Task: estimate the HSE06 result for TiSnO3 (P6322).
Answer: computed Eg^dir 2.28 eV